Task: estimate the rev-vdW-DF2 result for the band of the O-H stretch of OH bonded to Si (3 modes per cell) at the reacting site before the step O-H* + SiPh(OMe)3 → O-SiPh(OMe)2* + MeOH on α-cristobalite SiO2(101) with 4.9 single silanols per nm² (1.6 nm² cell) (remark: not checked against measurements).
Answer: per-cell infrared absorption intensity for light polarized normal to the surface 8.2 km/mol

Q: What does rev-vdW-DF2 give for the band of the scissor of SiH2 bonded to two Si (one mode per cell) at the reacting site before the step Cl* + H* → HCl(g) (with one atom from each of two neighbouring top atoms that aren't dimerised (SiH-Cl and SiH-H); each site atom also has an outer H) on otherwise H-passivated Si(001)-(2×1) surface (2.4 nm² cell) (remark: not checked against measurements)?
A: The per-cell infrared absorption intensity for light polarized normal to the surface is 15 km/mol.